ordered Sn0.5Ge0.5O2 (No. 47), (001) facet, 9.8 Å thick layer
functional: DFT (PBEsol)
surface energy: 1.07 J/m²

MgScZnIn (No. 216), (110) facet, 16.8 Å thick layer
functional: PET-OMat-S (machine-learned potential)
surface energy: 0.71 J/m²

V2AlN (No. 194), (11-20) facet, 7.1 Å thick layer
functional: DFT (PBEsol)
surface energy: 2.62 J/m²

CuAuSn (I4/mmm), (100) surface, 8.2 Å film
functional: r2SCAN meta-GGA
surface energy: 0.86 J/m²

CaLaSi2 (No. 63), (001) facet, 6.6 Å thick layer
functional: r2SCAN meta-GGA
surface energy: 0.93 J/m²

La4YSe5 (No. 87), (001) facet, 9.0 Å thick layer
functional: r2SCAN meta-GGA
surface energy: 0.53 J/m²

MnFe3PtNi3 (No. 99), (110) facet, 7.3 Å thick layer
functional: HSE06 hybrid DFT
remark: doubtful: it includes the strain energy of another functional's geometry
surface energy: 1.92 J/m²

Sr2Cu2Zn (No. 71), (100) facet, 4.2 Å thick layer
functional: HISS
remark: doubtful: it includes the strain energy of another functional's geometry
surface energy: 0.57 J/m²

LaPd4Sn2 (No. 136), (001) facet, 4.2 Å thick layer
functional: rev-vdW-DF2
remark: doubtful: it includes the strain energy of another functional's geometry
surface energy: 1.15 J/m²

ordered In0.6Ga0.4P0.2As0.8 (No. 8), (010) facet, 6.2 Å thick layer
functional: HSE06 hybrid DFT
surface energy: 0.63 J/m²

TaNi (P4/nmm), (001) surface, 17.3 Å film
functional: TM
remark: doubtful: it includes the strain energy of another functional's geometry
surface energy: 3.76 J/m²

SrPtTeO6 (P312), (11-20) surface, 5.2 Å film
functional: MACE-MPA-0 (machine-learned potential)
surface energy: 1.09 J/m²

MnGaSn (No. 139), (001) facet, 12.2 Å thick layer
functional: DFT (PBEsol)
surface energy: 0.97 J/m²

Pd8Si2S (C2/m), (110) surface, 7.6 Å film
functional: HSE06 hybrid DFT
remark: doubtful: it includes the strain energy of another functional's geometry
surface energy: 1.12 J/m²

TaAl6 (No. 139), (101) facet, 8.4 Å thick layer
functional: DFT (PBEsol)
surface energy: 1.53 J/m²

SrNiSi2 (No. 160), (11-20) facet, 7.8 Å thick layer
functional: r2SCAN meta-GGA
surface energy: 0.92 J/m²

ScAsTe (No. 62), (010) facet, 5.8 Å thick layer
functional: r2SCAN+SOC
remark: doubtful: it includes the strain energy of another functional's geometry
surface energy: 0.95 J/m²

Sr2Pt2Pd2P3 (No. 119), (100) facet, 8.3 Å thick layer
functional: r2SCAN+D3(BJ)-ATM
remark: doubtful: it includes the strain energy of another functional's geometry
surface energy: 1.43 J/m²

WAg (Cmme), (100) surface, 6.3 Å film
functional: r2SCAN+SOC
surface energy: 2.02 J/m²

Mn2Ag2AsS6 (C2/m), (110) surface, 5.1 Å film
functional: DFT (PBEsol)
remark: not the ground state
surface energy: 0.61 J/m²

UPb2TeO8 (No. 14), (001) facet, 4.0 Å thick layer
functional: DFT (PBEsol)
surface energy: 0.64 J/m²

NbPdZn2 (No. 123), (110) facet, 8.1 Å thick layer
functional: HSE06 hybrid DFT
remark: doubtful: it includes the strain energy of another functional's geometry
surface energy: 1.67 J/m²

Cd2SnO4 (No. 12), (100) facet, 10.0 Å thick layer
functional: mBEEF
remark: doubtful: it includes the strain energy of another functional's geometry
surface energy: 0.60 J/m²

SrCuSb (No. 194), (11-20) facet, 4.5 Å thick layer
functional: HSE06 hybrid DFT
remark: doubtful: it includes the strain energy of another functional's geometry
surface energy: 0.73 J/m²

Sc2HfCu (P4/mmm), (110) surface, 6.7 Å film
functional: HSE06 hybrid DFT
remark: doubtful: it includes the strain energy of another functional's geometry
surface energy: 1.42 J/m²

awaruite (Ni3Fe), (311) facet, 4.2 Å thick layer
functional: optPBE-vdW
remark: doubtful: it includes the strain energy of another functional's geometry
surface energy: 2.45 J/m²

AuSnBi (P3m1), (11-20) surface, 10.5 Å film
functional: r2SCAN meta-GGA
remark: doubtful: it includes the strain energy of another functional's geometry
surface energy: 0.56 J/m²

ordered Cd0.8Hg0.2S (No. 44), (010) facet, 10.3 Å thick layer
functional: HSE06 hybrid DFT
surface energy: 0.39 J/m²

MgZrN2 (No. 141), (101) facet, 8.0 Å thick layer
functional: r2SCAN meta-GGA
surface energy: 1.66 J/m²

TiRh3 (Pm-3m), (111) surface, 11.0 Å film
functional: DFT (PBEsol)
surface energy: 2.49 J/m²

Co4PtNi8 (C2/m), (100) surface, 7.8 Å film
functional: HSE12s
remark: doubtful: it includes the strain energy of another functional's geometry
surface energy: 0.99 J/m²

Ag2GeSTe2 (No. 36), (100) facet, 13.0 Å thick layer
functional: DFT-LDA
remark: doubtful: it includes the strain energy of another functional's geometry
surface energy: 0.21 J/m²